DFT results

* RbIF2 [R-3m, No. 166]: r²SCAN electron density of states mass 0.93 m_e, effective density of conduction states at 300 K 2.3e+19 per cm³, distance to the next conduction band 3.08 eV, hole mass 3.2 m_e, hole density of states mass 5.9 m_e, effective density of valence states at 300 K 3.6e+20 per cm³
* TaW3 [Cmmm, No. 65]: r²SCAN unscreened plasma energy of free electrons 6.57 eV, least unscreened plasma energy over polarisations 6.20 eV, plasmonic quality −ε1/ε2 at 633 nm 0.12, sunlight absorbed by an opaque piece 37 %, daylight through a 10 nm film 20 %, width of hyperbolic range 0.00 eV
* YAu2Ge2 [I4/mmm]: r²SCAN interband ε2 (0.5 eV) 28, interband ε2 (0.75 eV) 30, interband ε2 (1 eV) 36, interband ε2 (1.25 eV) 27, interband ε2 (1.5 eV) 20, interband ε2 (2 eV) 17
* La2PdPt4Sn3 [P-4m2, No. 115]: r²SCAN volume 22.0 Å³ per atom
* Sc2TiPtN [P4/mmm, No. 123]: r²SCAN wavelength (dip in reflectance) 500 nm, reflectance (dip in reflectance) 39 %
* Bi2NpMoO8 [Cmmm, No. 65]: HSE06 calculated least direct gap 1.52 eV
* Ag2Zn3Ga2 [C2/m, No. 12]: r²SCAN electrons per atom (filled shells, Ag 4d) 9.8, band centre from the Fermi level (filled shells, Ag 4d) -5.56 eV, electrons per atom (filled shells, Zn 3d) 10, band centre from the Fermi level (filled shells, Zn 3d) -7.86 eV, electrons per atom (filled shells, Ga 4s) 1.4, band centre from the Fermi level (filled shells, Ga 4s) -6.18 eV
* Mn6AlGe [P4/mmm]: r²SCAN shear modulus 72.6 GPa, Young's modulus 174 GPa, Poisson ratio 0.20, density 6.56 g/cm³, hydrostatic bulk modulus 95.6 GPa, universal anisotropy index 0.66